Simulation summary

Task: estimate the rev-vdW-DF2 result for tetragonal Sc$_{3}$Ru$_{2}$Cu in No. 123.
Answer: theoretical band gap 0.00 eV

Q: What does PBEsol give for HfTa2MoO6 in R3 (remark: doubtful)?
A: The formation energy is -2.21 eV/atom.

Task: estimate the DD-r²SCANH result for cubic MgHfIrTl in No. 216 (constrained to the MgHfIrAl lattice).
Answer: theoretical smallest direct gap 1.766 eV

Task: estimate the PBEsol result for Mg6CdO7 in R-3m.
Answer: volume 9.9 Å³/atom

Q: What does OFR2 give for L21 TiRu$_{2}$Al?
A: The volume is 13.7 Å³/atom.

Task: estimate the PBEsol result for orthorhombic GaAl$_{2}$P$_{2}$As in No. 44.
Answer: lowest optical phonon at the zone centre (negative if imaginary) 89.22 cm⁻¹, mean lattice thermal conductivity at 300 K 32.88 W/(m K) and mean lattice thermal conductivity at 300 K with a single isotope of each element 33.36 W/(m K)

Task: estimate the PET-OMAD-S (machine-learned potential) result for cubic Zr$_{3}$In in No. 223 (remark: without LO-TO splitting).
Answer: highest zone-center phonon 202 cm-1

Q: What does TM give for orthorhombic V$_{2}$Mn$_{3}$Al in No. 65 (+1.6% uniaxial deformation along [100]) (remark: doubtful)?
A: The magnetic moment is 0.49 μB/atom.